First-principles data

Within r2SCAN+rVV10, SnGeSe4 (P-42c, no. 112) (for T = 600 K) is found to have a lattice thermal conductivity κL of 0.82 W m⁻¹ K⁻¹, a phonon thermal conductivity of the isotopically pure crystal of 0.83 W m⁻¹ K⁻¹, a lattice thermal conductivity at a grain size of 100 nm of 0.72 W m⁻¹ K⁻¹, a lattice thermal diffusivity (D_lat) of 0.57 mm²/s, a CV of 1.43 MJ/(m³ K) and a heat-capacity-weighted mean anharmonic linewidth relative to frequency (%) of 3.4.
Within r2SCAN+U, Sr3MnTi2O9 (P-3m1, no. 164) (for T = 600 K) is found to have a lattice thermal conductivity κL of 4.2 W m⁻¹ K⁻¹, a phonon thermal conductivity of the isotopically pure crystal of 4.2 W m⁻¹ K⁻¹, a lattice thermal conductivity at a grain size of 100 nm of 3.9 W m⁻¹ K⁻¹, a lattice thermal diffusivity (D_lat) of 1.3 mm²/s, a CV of 3.34 MJ/(m³ K) and a heat-capacity-weighted mean anharmonic linewidth relative to frequency (%) of 6.6.
double perovskite Sr2YbNbO6 (for T = 300 K) was studied in r2SCAN, where its a-axis phonon thermal conductivity κph equals 3.1 W m⁻¹ K⁻¹, its lattice contribution to the b-axis thermal conductivity equals 2.9 W m⁻¹ K⁻¹ and its c-axis phonon thermal conductivity kph equals 3.1 W m⁻¹ K⁻¹.
Within r2SCAN, Ti2Pt2AlSb (I-42d, no. 122) (for T = 600 K) is found to have an a-axis phonon thermal conductivity κph of 7.4 W m⁻¹ K⁻¹, a lattice contribution to the b-axis thermal conductivity of 7.4 W m⁻¹ K⁻¹ and a c-axis phonon thermal conductivity kph of 7.0 W m⁻¹ K⁻¹.
WMoTe2Se2 (P3m1, no. 156) (for T = 300 K) was studied in r2SCAN+rVV10, where its lattice thermal conductivity κL equals 22 W m⁻¹ K⁻¹, its phonon thermal conductivity of the isotopically pure crystal equals 24 W m⁻¹ K⁻¹, its lattice thermal conductivity at a grain size of 100 nm equals 9.9 W m⁻¹ K⁻¹, its lattice thermal diffusivity (D_lat) equals 13 mm²/s, its CV equals 1.68 MJ/(m³ K) and its heat-capacity-weighted mean anharmonic linewidth relative to frequency (%) equals 0.32.
Within r2SCAN+rVV10, CsLaCdTe3 (Cmcm) (at 300 K) is found to have an a-axis phonon thermal conductivity κph of 1.3 W m⁻¹ K⁻¹, a lattice contribution to the b-axis thermal conductivity of 0.38 W m⁻¹ K⁻¹ and a c-axis phonon thermal conductivity kph of 0.84 W m⁻¹ K⁻¹.
Within r2SCAN, In3O2F5 (Pnma, no. 62) (for T = 600 K) is found to have an a-axis phonon thermal conductivity κph of 2.4 W m⁻¹ K⁻¹, a lattice contribution to the b-axis thermal conductivity of 1.6 W m⁻¹ K⁻¹ and a c-axis phonon thermal conductivity kph of 1.8 W m⁻¹ K⁻¹.
colquiriite-type LiCaNiF6 (for T = 300 K) was studied in r2SCAN+U, where its a-axis phonon thermal conductivity κph equals 3.5 W m⁻¹ K⁻¹, its lattice contribution to the b-axis thermal conductivity equals 3.5 W m⁻¹ K⁻¹ and its c-axis phonon thermal conductivity kph equals 3.5 W m⁻¹ K⁻¹.
Within r2SCAN, Sr3Ga3Ge2TaO14 (P321, no. 150) (for T = 600 K) is found to have an a-axis phonon thermal conductivity κph of 1.1 W m⁻¹ K⁻¹, a lattice contribution to the b-axis thermal conductivity of 1.1 W m⁻¹ K⁻¹ and a c-axis phonon thermal conductivity kph of 1.3 W m⁻¹ K⁻¹.
Within r2SCAN+rVV10, BaCa4Se5 (C2/m, no. 12) (for T = 300 K) is found to have an a-axis phonon thermal conductivity κph of 4.0 W m⁻¹ K⁻¹, a lattice contribution to the b-axis thermal conductivity of 5.4 W m⁻¹ K⁻¹ and a c-axis phonon thermal conductivity kph of 3.9 W m⁻¹ K⁻¹.
Al(SO4)F (C2/c, no. 15) (for T = 600 K) was studied in r2SCAN, where its a-axis phonon thermal conductivity κph equals 3.4 W m⁻¹ K⁻¹, its lattice contribution to the b-axis thermal conductivity equals 3.2 W m⁻¹ K⁻¹ and its c-axis phonon thermal conductivity kph equals 4.0 W m⁻¹ K⁻¹.
Within r2SCAN+U, Sr2Co(BO3)2 (C2/m) (at 600 K) is found to have a lattice thermal conductivity κL of 2.0 W m⁻¹ K⁻¹, a phonon thermal conductivity of the isotopically pure crystal of 2.1 W m⁻¹ K⁻¹, a lattice thermal conductivity at a grain size of 100 nm of 1.8 W m⁻¹ K⁻¹, a lattice thermal diffusivity (D_lat) of 0.65 mm²/s, a CV of 3.16 MJ/(m³ K) and a heat-capacity-weighted mean anharmonic linewidth relative to frequency (%) of 4.8.
Within r2SCAN, ZrP2S6 (P42/m, no. 84) (for T = 600 K) is found to have an a-axis phonon thermal conductivity κph of 1.0 W m⁻¹ K⁻¹, a lattice contribution to the b-axis thermal conductivity of 1.0 W m⁻¹ K⁻¹ and a c-axis phonon thermal conductivity kph of 1.0 W m⁻¹ K⁻¹.
BaFe2O4 (Cmc21, no. 36) (for T = 300 K) was studied in r2SCAN+U, where its a-axis phonon thermal conductivity κph equals 2.2 W m⁻¹ K⁻¹, its lattice contribution to the b-axis thermal conductivity equals 2.1 W m⁻¹ K⁻¹ and its c-axis phonon thermal conductivity kph equals 2.5 W m⁻¹ K⁻¹.
CuRhGeS4 (Imma, no. 74) (for T = 300 K) was studied in r2SCAN, where its lattice thermal conductivity κL equals 12 W m⁻¹ K⁻¹, its phonon thermal conductivity of the isotopically pure crystal equals 12 W m⁻¹ K⁻¹, its lattice thermal conductivity at a grain size of 100 nm equals 5.2 W m⁻¹ K⁻¹, its lattice thermal diffusivity (D_lat) equals 5.5 mm²/s, its CV equals 2.12 MJ/(m³ K) and its heat-capacity-weighted mean anharmonic linewidth relative to frequency (%) equals 0.96.
Within r2SCAN, LaTaO4 (C2/c, no. 15) (for T = 600 K) is found to have an a-axis phonon thermal conductivity κph of 2.3 W m⁻¹ K⁻¹, a lattice contribution to the b-axis thermal conductivity of 1.8 W m⁻¹ K⁻¹ and a c-axis phonon thermal conductivity kph of 2.5 W m⁻¹ K⁻¹.
Within r2SCAN+rVV10, SnP2Se3S3 (R3) (at 300 K) is found to have an a-axis phonon thermal conductivity κph of 4.4 W m⁻¹ K⁻¹, a lattice contribution to the b-axis thermal conductivity of 4.4 W m⁻¹ K⁻¹ and a c-axis phonon thermal conductivity kph of 1.2 W m⁻¹ K⁻¹.
Within r2SCAN, AgZn2AlS4 (I-42m) (at 300 K) is found to have an a-axis phonon thermal conductivity κph of 4.7 W m⁻¹ K⁻¹, a lattice contribution to the b-axis thermal conductivity of 4.7 W m⁻¹ K⁻¹ and a c-axis phonon thermal conductivity kph of 3.6 W m⁻¹ K⁻¹.
Within r2SCAN, Cu4TiS4 (I-42m, no. 121) (for T = 600 K) is found to have a lattice thermal conductivity κL of 1.7 W m⁻¹ K⁻¹, a phonon thermal conductivity of the isotopically pure crystal of 1.7 W m⁻¹ K⁻¹, a lattice thermal conductivity at a grain size of 100 nm of 1.2 W m⁻¹ K⁻¹, a lattice thermal diffusivity (D_lat) of 0.72 mm²/s, a CV of 2.35 MJ/(m³ K) and a heat-capacity-weighted mean anharmonic linewidth relative to frequency (%) of 7.6.
Within r2SCAN, Sc5Ge3 (P63/mcm, no. 193) (for T = 600 K) (remark: metallic, and in good metals electrons carry most of the heat; by r2SCAN, their part is 8.5 W/(m K) at 300 K; the lattice part leaves out scattering by electrons, so may be too high) is found to have an a-axis phonon thermal conductivity κph of 3.5 W m⁻¹ K⁻¹, a lattice contribution to the b-axis thermal conductivity of 3.5 W m⁻¹ K⁻¹ and a c-axis phonon thermal conductivity kph of 3.3 W m⁻¹ K⁻¹.
Within r2SCAN, Zn2PdF6 (P-31m) (at 300 K) is found to have a lattice thermal conductivity κL of 6.3 W m⁻¹ K⁻¹, a phonon thermal conductivity of the isotopically pure crystal of 6.4 W m⁻¹ K⁻¹, a lattice thermal conductivity at a grain size of 100 nm of 4.3 W m⁻¹ K⁻¹, a lattice thermal diffusivity (D_lat) of 2.1 mm²/s, a CV of 2.95 MJ/(m³ K) and a heat-capacity-weighted mean anharmonic linewidth relative to frequency (%) of 2.7.
Within r2SCAN, Ca3RuO6 (R-3, no. 148) (for T = 300 K) (remark: metallic, and in good metals electrons carry most of the heat; the lattice part leaves out scattering by electrons, so may be too high) is found to have an a-axis phonon thermal conductivity κph of 6.8 W m⁻¹ K⁻¹, a lattice contribution to the b-axis thermal conductivity of 6.8 W m⁻¹ K⁻¹ and a c-axis phonon thermal conductivity kph of 5.6 W m⁻¹ K⁻¹.
Within r2SCAN+rVV10, BiSiSe3 (R-3, no. 148) (for T = 300 K) is found to have a lattice thermal conductivity κL of 2.7 W m⁻¹ K⁻¹, a phonon thermal conductivity of the isotopically pure crystal of 2.7 W m⁻¹ K⁻¹, a lattice thermal conductivity at a grain size of 100 nm of 1.6 W m⁻¹ K⁻¹, a lattice thermal diffusivity (D_lat) of 1.9 mm²/s, a CV of 1.40 MJ/(m³ K) and a heat-capacity-weighted mean anharmonic linewidth relative to frequency (%) of 2.0.
MgZrRhAl (F-43m, no. 216) (for T = 300 K) was studied in r2SCAN, where its lattice thermal conductivity κL equals 7.6 W m⁻¹ K⁻¹, its phonon thermal conductivity of the isotopically pure crystal equals 7.7 W m⁻¹ K⁻¹, its lattice thermal conductivity at a grain size of 100 nm equals 5.4 W m⁻¹ K⁻¹, its lattice thermal diffusivity (D_lat) equals 3.4 mm²/s, its CV equals 2.26 MJ/(m³ K) and its heat-capacity-weighted mean anharmonic linewidth relative to frequency (%) equals 1.0.
α-KErW2O8 (for T = 300 K) was studied in r2SCAN, where its a-axis phonon thermal conductivity κph equals 2.3 W m⁻¹ K⁻¹, its lattice contribution to the b-axis thermal conductivity equals 2.0 W m⁻¹ K⁻¹ and its c-axis phonon thermal conductivity kph equals 3.2 W m⁻¹ K⁻¹.
KNaNbOF5 (Pna21) (at 300 K) was studied in r2SCAN, where its lattice thermal conductivity κL equals 0.87 W m⁻¹ K⁻¹, its phonon thermal conductivity of the isotopically pure crystal equals 0.87 W m⁻¹ K⁻¹, its lattice thermal conductivity at a grain size of 100 nm equals 0.81 W m⁻¹ K⁻¹, its lattice thermal diffusivity (D_lat) equals 0.39 mm²/s, its CV equals 2.22 MJ/(m³ K) and its heat-capacity-weighted mean anharmonic linewidth relative to frequency (%) equals 7.2.
Mg2Al2Se5 (P-3m1, no. 164) (for T = 600 K) was studied in r2SCAN+rVV10, where its a-axis phonon thermal conductivity κph equals 4.0 W m⁻¹ K⁻¹ and its lattice contribution to the b-axis thermal conductivity equals 4.0 W m⁻¹ K⁻¹.
BaNd2PtO5 (P4/mbm, no. 127) (for T = 600 K) was studied in r2SCAN, where its lattice thermal conductivity κL equals 1.7 W m⁻¹ K⁻¹, its phonon thermal conductivity of the isotopically pure crystal equals 1.7 W m⁻¹ K⁻¹, its lattice thermal conductivity at a grain size of 100 nm equals 1.6 W m⁻¹ K⁻¹, its lattice thermal diffusivity (D_lat) equals 0.67 mm²/s, its CV equals 2.60 MJ/(m³ K) and its heat-capacity-weighted mean anharmonic linewidth relative to frequency (%) equals 6.7.
Within r2SCAN, SrBiVO5 (P-1, no. 2) (for T = 600 K) is found to have an a-axis phonon thermal conductivity κph of 1.5 W m⁻¹ K⁻¹, a lattice contribution to the b-axis thermal conductivity of 1.3 W m⁻¹ K⁻¹ and a c-axis phonon thermal conductivity kph of 1.6 W m⁻¹ K⁻¹.
Within r2SCAN, MoO3 (R3c, no. 161) (for T = 300 K) is found to have a lattice thermal conductivity κL of 5.5 W m⁻¹ K⁻¹, a phonon thermal conductivity of the isotopically pure crystal of 5.5 W m⁻¹ K⁻¹, a lattice thermal conductivity at a grain size of 100 nm of 4.6 W m⁻¹ K⁻¹, a lattice thermal diffusivity (D_lat) of 2.5 mm²/s, a CV of 2.23 MJ/(m³ K) and a heat-capacity-weighted mean anharmonic linewidth relative to frequency (%) of 2.3.
Cu2BeSiTe4 (I-42m, no. 121) (for T = 600 K) was studied in r2SCAN+rVV10, where its a-axis phonon thermal conductivity κph equals 6.8 W m⁻¹ K⁻¹, its lattice contribution to the b-axis thermal conductivity equals 6.8 W m⁻¹ K⁻¹ and its c-axis phonon thermal conductivity kph equals 5.3 W m⁻¹ K⁻¹.
Within r2SCAN, lacroixite (NaAl(PO4)F) (for T = 600 K) is found to have an a-axis phonon thermal conductivity κph of 3.1 W m⁻¹ K⁻¹, a lattice contribution to the b-axis thermal conductivity of 3.5 W m⁻¹ K⁻¹ and a c-axis phonon thermal conductivity kph of 3.0 W m⁻¹ K⁻¹.